First-principles data

[MACE-MPA-0 (machine-learned potential)] Ti5HfN6 (P-6m2): softest optical mode frequency at q = 0 (negative if unstable) = 83.24 cm-1
[LDA] Ga3Nb (I4/mmm): softest optical mode frequency at q = 0 (negative if unstable) = 95.80 cm-1